DFT results

Crystal & Case & Theory & Remark & Adsorption energy (negative if bound) [eV] \\
\hline
CH4 adsorption on OH- and H-covered Si(100)-2×1, one OH and one H per dimer, all OH on the same side of the row & adsorbed without dissociation, 0.85/nm² & RPA@PBEsol//r2SCAN+rVV10 & not checked against measurements & -0.09 \\